BaSrNb₂O₆ in P4/mmm, under biaxial strain of +2% in the (100) plane by PBE => cell length c 8.333 Å, density ρ 5.954 g/cm3, ⟨d_NN⟩ 2.224 Å, shortest bond length from O to its first coordination sphere 2.029 Å, distance from oxygen to the furthest atom in its first coordination sphere 2.117 Å, strain perpendicular to the (100) plane -0.958 %
austenitic Ni₂MnGa, uniaxial strain ∥ [111]: +1.5% by PBEsol => lattice parameter a 5.730 Å, density ρ 8.545 g/cm3, ⟨d_NN⟩ 2.471 Å, shortest bond length from Ni to its first coordination sphere 2.470 Å, distance from nickel to the furthest atom in its first coordination sphere 2.515 Å, avg. transverse strain ε_T -0.326 % [measured: Ni2MnGa (L2_1, Fm-3m): a = 5.827 Å (293 K, read from a figure, depends on cooling time, X-ray diffraction); unstrained Ni2MnGa (L2_1, Fm-3m): density = 8.22 g/cm³ (single crystal, X-ray density from cell with a = 5.805 A, X-ray diffraction)]
BaSrTi₂O₆ in Fm3̄m, under biaxial strain of +0.75% in the (001) plane by MACE-MPA-0 (machine-learned potential) => volume 12.8 Å3/atom
Ruddlesden–Popper Sr₃Co₂O₅Cl₂, under biaxial strain of -2% in the (001) plane by PBEsol => near-Fermi-level density of states (DOS, window half-width ≈ 0.4 eV) 0.537 states/eV per atom, spin polarisation near the Fermi level -66.55 %, elastic strain energy 7.083 meV atom⁻¹, mean in-plane stress σ_∥ (positive = tensile) -3.793 GPa
Co₂HfSi₂ in I4/mmm, under biaxial strain of +1.6% in the (001) plane by MACE-MPA-0 (machine-learned potential) => elastic strain energy 5.276 meV atom⁻¹, mean in-plane stress σ_∥ (positive = tensile) 3.865 GPa
Mn₂AlBi in Pmn2₁ by PBE => formation enthalpy 0.20 eV per atom
LiAgCl2 in R-3m, -1.6% uniaxial strain along [1-100] by PBEsol => lattice parameter a 3.681 Å, cell length c 18.58 Å, density ρ 4.199 g/cm3, ⟨d_NN⟩ 2.583 Å, shortest bond length from Ag to its first coordination sphere 2.713 Å, distance from silver to the furthest atom in its first coordination sphere 2.726 Å
Co3PdB2 in Fmm2, +3% uniaxial strain along [001], other dimensions held by PBEsol => near-Fermi-level density of states (DOS, window half-width ≈ 0.2 eV) 1.225 states/eV per atom, spin polarisation near the Fermi level -56.98 %, largest atomic spin magnetic moment 1.030 Bohr magnetons, uniaxial tensile stress (negative in compression) 10.54 GPa
zinc-blende CdS by HSE06 => calculated band gap 2.16 eV [measured: band gap = 2.53 eV (zincblende)]
half-Heusler LaPtBi in F4̄3m by LAK (remark: without LO-TO splitting) => highest optical phonon frequency at Γ 121 cm-1
HfZrO₄ in Pc by r2SCAN => calculated lowest direct bandgap 4.381 eV
Ag2ClBr in Amm2 by PBE (remark: doubtful: it relaxed to a cell whose proportions differ from the given one's by over 8%) => calculated lowest direct bandgap 1.174 eV